First-principles data

Formula; Space group; Case; Method; Remark; Result
monoclinic Ru2Si; C2/m, #12; (001) slab, thickness t = 5.4 Å; r2SCAN+rVV10; -; work function 4.7 eV
tetragonal AlHg2AgTe4; I-42m, #121; -; DFT-PBEsol; -; bulk modulus 46 GPa
RhCoPt2; R-3m; (11-20) surface, 5.4 Å film; DFT-PBEsol; -; "mean distance to the nearest neighbour 2.489 Å; distance between the film's outermost nuclei 3.945 Å; shortest distance between two atoms 2.400 Å"
cubic GaCoMnNb; F-43m, #216; neutral missing Mn atom (v(Mn)), pure-element reservoirs, 32-atom supercell; SevenNet-l3i5 (machine-learned potential); -; formation energy -0.4 eV
orthorhombic Al6Ni3Co2Ru; Pmm2, #25; -; vdW-DF2; doubtful; largest spin moment on one atom 0.222 μB
monoclinic TaScSr2O6; C2/m, #12; Ca substitutional on Sr (Ca(Sr)), 1 in every 6 substituted; DFT-HSE06; -; "lattice constant a 9.799 Å; lattice constant b 5.688 Å; lattice constant c 5.690 Å; mean distance from the doped site to its 5 nearest neighbours 2.460 Å; change in volume per atom -0.977 %"
Ba2La2Co4O11; Pmmm; neutral Ba vacancy, 38-atom cell, from the pure elements; DFT-r2SCAN; doubtful; formation energy 7.0 eV
AuY; -; (100) film, roughly 11 Å in thickness, outermost Au sites occupied by Co; DFT-PBEsol; -; "mean distance to the nearest neighbour 2.795 Å; height between the outermost atoms 8.975 Å; distance from a replaced site to the nearest atom of the rest of the film 2.510 Å"
orthorhombic In5Rh; Pmma, #51; Ag substitutional on In (Ag(In)) (site 1 of 4), 1 in every 20 substituted; DFT-HSE06; -; substitution energy 0.3 eV
monoclinic NbTlOF4; C2, #5; (100) slab, thickness t = 13.9 Å; HLE16; -; ionization energy 9.8 eV
rhombohedral GaCoV3Se8; R3m, #160; neutral Ga-on-Se antisite defect (Ga(Se)) (next to 1 Co, 1 Ga and 2 V), pure-element reservoirs, 26-atom supercell; MACE-MPA-0 (machine-learned potential); -; formation energy 1.0 eV
BaPdSn3; I4mm; neutral Sn vacancy (8-fold site), 25-atom cell; r2SCAN+D3(BJ); -; density of states within about 0.4 eV of the Fermi level 0.385 states/eV per atom
Mg14GaSn; P-6m2; neutral Ga-on-Mg antisite (next to 12 Mg), 32-atom cell, from the pure elements; SevenNet-0 (machine-learned potential); -; formation energy -0.3 eV
monoclinic Ni4PtFe2; Cm, #8; (010) slab, thickness t = 3.9 Å; r2SCAN+rVV10; -; magnetic moment 1.4 μB per atom
rhombohedral TlScTe2; R-3m, #166; Sb substitutional on Te (Sb(Te)), 1 in every 14 substituted; BEEF-vdW; doubtful: it includes the strain energy of another functional's geometry; substitution energy 1.5 eV
trigonal NiSrTeO6; P312, #149; -; DFT-HSE06; -; electron effective mass 2.11 electron masses
rhombohedral Mo2VC2; R-3m, #166; -; DFT-r2SCAN; -; formation energy -0.3 eV per atom
orthorhombic AlAgTeSe; I212121, #24; -; optB86b-vdW; doubtful: it includes the strain energy of another functional's geometry; energy of mixing from AgAlTe2 and AgAlSe2 in the I-42d structure 13.90 meV/atom
hexagonal SnAgY; P63mc, #186; (10-10) slab, thickness t = 12.1 Å; DFT-HSE06; -; work function 4.5 eV
trigonal Hf2As; P31m, #157; Pb substitutional on As (Pb(As)) (site 1 of 2), 1 in every 9 substituted; DFT-PBEsol; -; density of states within about 0.4 eV of the Fermi level 0.626 states/eV per atom
PtNiCuAl3; P3m1; neutral Al vacancy (next to 6 Al, 3 Cu, 2 Ni and 3 Pt), 36-atom cell; DFT-HSE06; -; density of states within about 0.4 eV of the Fermi level 0.192 states/eV per atom
orthorhombic InCaCl3; Cmcm, #63; Zn substitutional on In (Zn(In)), 1 in every 6 substituted; DFT (LDA); -; "net spin moment of the cell 1 μB; largest spin moment on one atom 0.781 μB"
monoclinic Mo3TaGe4Si4; Pm, #6; Ga substitutional on Si (Ga(Si)) (next to 3 Ge, 3 Mo, 2 Si and 2 Ta), 1 in every 8 substituted; DFT-PBEsol; -; substitution energy 0.9 eV
tetragonal NbTiSe; P4/nmm, #129; sheet, 2 layers thick; HSE12+SOC; -; work function 4.4 eV